Within MS-B86bl, VPt5 intermetallic [Cmmm] is found to have a calculated energy band gap of 0.00 eV.
Sc6SiGeC2 [Fm-3m] (biaxial ε_∥ = -0.8%, (001) plane) was studied in LDA, where its DOS near E_F (about ±0.2 eV) equals 0.469 states/eV per atom.